Simulation summary

When Y5CTe5 (C2/m, monoclinic) is calculated with r2SCAN+rVV10, the ε1 at 633 nm is 11 and the Im(ε) at 633 nm is 5.2.
We ran r²SCAN on the 119Sn Mössbauer spectrum of Sc3RuIn3Sn2 (P-62m, hexagonal) and found that its isomer shift at Sn nuclei (CaSnO3 or SnO2 standard) is 1.77 mm/s, its QS(Sn) is 0.74 mm/s, its EFG Vzz (Sn) is -8.98 ×10²¹ V/m² and its electric field gradient asymmetry η at the tin nucleus is 0.00.
When Rb2PbHgI6 (P1, triclinic) is calculated with r2SCAN+rVV10, the theoretical direct gap Eg,dir with spin-orbit coupling included is 1.95 eV.
We ran r²SCAN on VPd3Au2 (Cmmm, orthorhombic) and found that its DOS(EF) (with SOC) is 0.54 per eV per atom.